Computed values

ordered Mg$_{0.875}$Zn$_{0.125}$ [Fm$\bar{3}$m] / DFT-PBEsol / atomic volume: 21.3 Å³ per atom
ScCoFeGe$_2$ [I$\bar{4}$m2], under biaxial strain of -0.75% in the (001) plane / DFT (LDA) / atomic volume: 14.0 Å³ per atom
Li$_2$ThGeSeS$_3$ [Pm] / DFT-r2SCAN (remark: doubtful: the cell and its end members may not have kept one structure) / mixing energy relative to Li$_2$ThGeSe$_4$ and Li$_2$ThGeS$_4$ in the P2/m structure: 7.005 meV atom⁻¹
AuScS$_2$ [R$\bar{3}$m] / DFT-PBEsol / atomic volume: 22.1 Å³ per atom
MnFePt4Ni4 [P2/m] / DFT-r2SCAN (remark: not the ground state) / D$_{calc}$: 14.11 g/cm3 / average nearest-neighbor distance: 2.520 Å / unit-cell parameter a: 4.679 Å / lattice parameter b: 2.695 Å / c: 10.63 Å / lattice parameter β (conventional cell): 98.46 °
ZnInAlSeTe$_3$ [P1] / DFT-PBEsol (remark: without LO-TO splitting) / highest Γ-point phonon frequency: 330 1/cm
AuSnSb [P3m1] / DFT-r2SCAN / frequency of the lowest Γ-point optical mode (negative values denote imaginary frequencies): 85.15 1/cm
BeCa3O4 [I-42m] / r2SCAN+D3(BJ) / atomic volume: 12.7 Å³ per atom
3R-WSe$_2$, (0001)-plane biaxial strain: +1%, cell clamped out of plane / optB88-vdW / strain energy: 2.751 meV atom⁻¹ / average in-plane normal stress (+ tensile, − compressive): 1.995 GPa
L11 PtPd [R-3m] / DFT-PBEsol / basal-plane resistivity due to electron-phonon scattering at 300 K: 7.868 micro-ohm cm / phonon resistivity ρ$_{ph}$ parallel to c at T = 300 K: 8.508 micro-ohm cm / electron-phonon coupling strength λ: 0.380 / conduction-electron mean free path at 300 K: 6.960 nm
ZrNbAlC [P6$_3$mc] / SevenNet-0 (machine-learned potential) / frequency of the lowest Γ-point optical mode (negative values denote imaginary frequencies): 50.21 1/cm
MgBeSn2As4 [I-4] / DFT-HSE06 / atomic volume: 24.7 Å³ per atom
WSi [P4/nmm], under uniaxial strain of +2% in the [100] direction, other dimensions fixed / DFT (LDA) / frequency of the lowest Γ-point optical mode (negative values denote imaginary frequencies): 165.1 1/cm
TiCuGaAl [Pmmm] / DFT-PBEsol / mean density of states in a window of roughly ±0.2 eV centred on E$_F$: 0.432 states/eV per atom / avg. Fermi velocity v$_F$: 4.714 10⁵ m/s / polycrystalline shear modulus in the Voigt-Reuss-Hill approximation: 79.48 GPa / VRH Young's modulus: 198.1 GPa / directionally averaged bare plasma frequency: 4.599 eV / ρ$_{0λ}$ averaged over transport directions: 13.30 10⁻¹⁶ Ω m²
GaBNAs [P-6m2] / OFR2 (remark: doubtful: it includes the strain energy of another functional's geometry) / formation energy per atom: 0.08 eV/atom
NiPd$_2$Pt$_3$Sb$_6$ [R$\bar{3}$] / DFT-PBEsol / polycrystalline longitudinal sound velocity: 4.016 km s⁻¹ / isotropic aggregate V$_S$: 1.790 km s⁻¹ / θ$_D$^el: 222.0 K
Ta2NbN3 [Amm2] / SevenNet-0 (machine-learned potential) / atomic volume: 11.0 Å³ per atom
Ti$_2$Ta$_4$N$_3$ [Cm] / DFT-PBEsol / θ$_D$^el: 480.2 K
InAl$_3$P$_3$As [P3m1] / DFT (LDA) (remark: without LO-TO splitting) / highest Γ-point phonon frequency: 455 1/cm
RbCd$_5$ [P6/mmm], with the lattice vectors of RbAu$_5$ / DFT-PBEsol / basal-plane resistivity due to electron-phonon scattering at 300 K: 30.36 micro-ohm cm / phonon resistivity ρ$_{ph}$ parallel to c at T = 300 K: 11.48 micro-ohm cm / electron-phonon coupling strength λ: 0.590 / conduction-electron mean free path at 300 K: 7.606 nm
TiV2Ga3 [Cmmm], +1.2% uniaxial strain along [010] / DFT-HSE06 / mean density of states in a window of roughly ±0.2 eV centred on E$_F$: 0.308 states/eV per atom / strain energy: 0.745 meV atom⁻¹ / uniaxial stress (tension positive): 1.469 GPa
LaNiO$_3$ [Imma], [010], [001] shear strain component = +0.75% / DFT-PBEsol (remark: without LO-TO splitting) / highest Γ-point phonon frequency: 606 1/cm
Zr$_2$NbCo$_6$Sn$_3$ [Immm] / DFT-HSE06 / atomic volume: 15.2 Å³ per atom
MgHfAg$_4$ [Cmmm], at 6 GPa / DFT-PBEsol / mean density of states in a window of roughly ±0.2 eV centred on E$_F$: 0.385 states/eV per atom